- Ga8PAs6Sb (R3m): r2SCAN meta-GGA (remark: without LO-TO splitting) top zone-centre optical mode 364 1/cm